Simulation summary

| Compound | Symmetry | Case | Functional | Remark | Result |
|---|---|---|---|---|---|
| In3Se4 | R-3m, no. 166 | - | MS0 | - | density of states within about 0.4 eV of the Fermi level 0.169 states/eV per atom |
| TiNbWAl9 | Cm, no. 8 | neutral Al vacancy (next to 8 Al, 3 Nb and 1 Ti), 36-atom supercell | r²SCAN | - | density of states within about 0.4 eV of the Fermi level 0.321 states/eV per atom |
| Pd8SbTe2 | C2/m, no. 12 | - | optPBE-vdW | - | density of states within about 0.4 eV of the Fermi level 0.472 states/eV per atom |
| HfPd6In | P4/mmm | neutral Pd-on-Hf antisite, 32-atom cell | SOGGA | - | density of states within about 0.4 eV of the Fermi level 0.711 states/eV per atom |
| MgCu5 | P6/mmm, no. 191 | Zn on the Mg site, 1 of 6 replaced | GGA-PBEsol | - | density of states within about 0.4 eV of the Fermi level 0.336 states/eV per atom |
| Zr4InTe8 | R-3m, no. 166 | neutral N interstitial, 26-atom supercell | BEEF-vdW | - | density of states within about 0.4 eV of the Fermi level 0.358 states/eV per atom |
| AuSn3Sb2 | I4/mmm | Ge substituting for Sn (next to 4 Au and 2 Sb), 1 in 15 | r²SCAN | - | density of states within about 0.4 eV of the Fermi level 0.426 states/eV per atom |
| Ta11TiAl3C9 | Cm | far pair | HSE | - | density of states within about 0.4 eV of the Fermi level 0.241 states/eV per atom |
| Hf2NiSi2 | C2/m | neutral Ni vacancy, 30-atom cell | r²SCAN | doubtful: the average over energy may be far from the value at the Fermi level itself, and can even change the other way | density of states within about 0.4 eV of the Fermi level 0.455 states/eV per atom |
| ZrTiTa2Si8 | C2, no. 5 | vanadium on the Ta site, 1 of 6 replaced | GGA-PBEsol | - | density of states within about 0.4 eV of the Fermi level 0.434 states/eV per atom |
| ScHf2Zn9 | C2/m, no. 12 | - | r2SCAN+SOC | - | density of states within about 0.4 eV of the Fermi level 0.583 states/eV per atom |
| WMo2Ru5 | Fmm2, no. 42 | neutral W on the Ru site (site 1 of 3), 32-atom supercell | GGA-PBEsol | - | density of states within about 0.4 eV of the Fermi level 0.929 states/eV per atom |
| PtNiPb2O6 | R3, no. 146 | Fe on the Pb site (site 2 of 2), 1 of 6 replaced | r²SCAN | not the ground state | density of states within about 0.4 eV of the Fermi level 0.214 states/eV per atom; spin polarisation near the Fermi level -10.72 %; net spin moment of the cell 10.27 μB; largest spin moment on one atom 4.003 μB |
| FeCo9 | P-6m2, no. 187 | - | GGA-PBEsol | - | density of states within about 0.4 eV of the Fermi level 1.133 states/eV per atom; spin polarisation near the Fermi level -31.24 %; shear modulus (Hill average) 102.8 GPa; Young's modulus (Hill average) 268.5 GPa; elastic constant C11 385.5 GPa; elastic constant C12 193.8 GPa |
| VCo2Ga3 | P4/mmm, no. 123 | - | DFT-LDA | - | density of states within about 0.4 eV of the Fermi level 0.684 states/eV per atom |
| Ta2W4PS9Se2 | P1 | middle pair | OFR2 | - | density of states within about 0.4 eV of the Fermi level 0.418 states/eV per atom |